Simulation summary

amorphous WO3 with 4.1 OH per nm² (a model of tungsten's native oxide), carrying the product of O-H* + Mo(MeCp)(CO)2(NO) → O-Mo(CO)2(NO)* + MeCpH, H2 adsorbed, 1.46 nm² cell, gas at 10 Pa | transition-state theory on r2SCAN+rVV10 (remark: not checked against measurements; includes a rearrangement of the surface; one patch of a glass that a learned potential made; the precursor's own reaction is doubtful) | log10 of the equilibrium fractional coverage by the intact molecule, ignoring reactions (250 °C): -8.0
amorphous SiO<sub>2</sub> surface with an OH density of 4.1 nm⁻², tricarbonyl(trimethylenemethane)ruthenium adsorbed on a full inhibitor layer of octylphosphonic acid (bound by OctPO3H2 + OH* → PC8H18O3* + H2O; 4.1 per nm²), 1.45 nm² cell, gas at 10 Pa | transition-state theory on HSE06-D3(BJ)//r2SCAN+rVV10 (remark: not checked against measurements; one patch of a glass that a learned potential made; the slab has a lower form; with estimated vibrations) | log10 of the equilibrium fractional coverage by the intact molecule, ignoring reactions (250 °C): -9.2
bare ruthenium(0001), dicobalt hexacarbonyl tert-butylacetylene adsorbed on a full inhibitor layer of (dimethylamino)trimethylsilane (bound by SiMe3(NMe2) → SiC5H14N* + ½ H2; 1.9 per nm²), less one molecule per cell,, 1.57 nm² cell, gas at 10 Pa | transition-state theory on optB88-vdW//r2SCAN+rVV10 (remark: not checked against measurements; with estimated vibrations) | log10 of the equilibrium fractional coverage by the intact molecule, ignoring reactions (250 °C): 0.0
bare copper(111), dimethylbis(methylcyclopentadienyl)hafnium adsorbed on a full inhibitor layer of aniline (bound by aniline → C6H6N* + ½ H2; 5.4 per nm²), 1.48 nm² cell, gas at 10 Pa | transition-state theory on optB88-vdW//r2SCAN+rVV10 (remark: not checked against measurements; with estimated vibrations) | log10 of the equilibrium fractional coverage by the intact molecule, ignoring reactions (250 °C): -8.8
bare W(110), H2O adsorbed on a full inhibitor layer of diethyl sulfide (bound by Et2S → C2H5S* + C2H5*; 2.7 per nm²), 1.48 nm² cell, gas at 10 Pa | transition-state theory on r2SCAN+rVV10 (remark: this method missed its lab check on layers' densities and losses; the reference surface relaxed to a lower form) | log10 of the equilibrium fractional coverage by the intact molecule, ignoring reactions (250 °C): -7.6
bare TiN(100) slab, (ethylcyclopentadienyl)(pyrrolyl)ruthenium adsorbed on a full inhibitor layer of bis(dimethylamino)dimethylsilane (bound by SiMe2(NMe2)2 → SiC4H12N* + C2H6N*; 1.1 per nm²), 1.78 nm² cell, gas at 10 Pa | transition-state theory on r2SCAN+rVV10 (remark: not checked against measurements; its electronic state is in doubt; with estimated vibrations) | log10 of the equilibrium fractional coverage by the intact molecule, ignoring reactions (250 °C): -8.1
Cu2O(100) with 5.6 bridging OH per nm² (a model of copper's native oxide), H2O adsorbed on a full inhibitor layer of ethanol (bound by EtOH + OH* → C2H5O* + H2O; 5.6 per nm²), 1.43 nm² cell, gas at 10 Pa | transition-state theory on HSE06-D3(BJ)//r2SCAN+rVV10 (remark: r2SCAN+rVV10 missed its lab check on layers' densities and losses) | log10 of the equilibrium fractional coverage by the intact molecule, ignoring reactions (250 °C): -10.7
amorphous Si<sub>3</sub>N<sub>4</sub> with 4.3×10¹⁴ cm⁻² NH<sub>2</sub> and 4.3×10¹⁴ cm⁻² NH, tricarbonyl(trimethylenemethane)ruthenium adsorbed on a full inhibitor layer of pinacolborane (bound by HBpin + H* → BC6H12O2* + H2; 1.7 per nm²), less one molecule per cell,, 1.16 nm² cell, gas at 10 Pa | transition-state theory on rev-vdW-DF2//r2SCAN+rVV10 (remark: not checked against measurements; one patch of a glass that a learned potential made; the slab has a lower form; with estimated vibrations) | log10 of the equilibrium fractional coverage by the intact molecule, ignoring reactions (250 °C): -8.1
bare molybdenum(110), H2 adsorbed on a full inhibitor layer of pyridine (bound by pyridine → C5H4N* + ½ H2; 4.6 per nm²), 1.54 nm² cell, gas at 10 Pa | transition-state theory on rev-vdW-DF2//r2SCAN+rVV10 (remark: r2SCAN+rVV10 missed its lab check on layers' densities and losses) | log10 of the equilibrium fractional coverage by the intact molecule, ignoring reactions (250 °C): -7.6
rutile SnO<sub>2</sub>(110) bearing 4.7 on-top (terminal) OH and 4.7 bridging OH per square nanometre, HfCl4 adsorbed, 1.29 nm² cell, gas at 10 Pa | transition-state theory on ωB97M-V//r2SCAN+rVV10 (remark: not checked against measurements; sensitive to the slab's thickness) | log10 of the equilibrium fractional coverage by the intact molecule, ignoring reactions (250 °C): 0.0
Si(100)-(2×1), with one Cl on each dimer atom, tetrakis(ethylmethylamido)hafnium adsorbed, 1.18 nm² cell, gas at 10 Pa | transition-state theory on optB88-vdW//r2SCAN+rVV10 (remark: not checked against measurements; an electron probably moves on adsorption; crowded by its periodic images) | log10 of the equilibrium fractional coverage by the intact molecule, ignoring reactions (250 °C): -6.2
aminated m-HfO<sub>2</sub>(001) with 3.8 bridging NH<sub>2</sub>/nm² and 3.8 bridging OH/nm², HfCl4 adsorbed on a full inhibitor layer of aniline (bound by aniline + NH2* → C6H6N* + NH3; 3.8 per nm²), less one molecule per cell,, 1.06 nm² cell, gas at 10 Pa | transition-state theory on HSE06-D3(BJ)//r2SCAN+rVV10 (remark: not checked against measurements; the slab has a lower form; with estimated vibrations) | log10 of the equilibrium fractional coverage by the intact molecule, ignoring reactions (250 °C): 0.0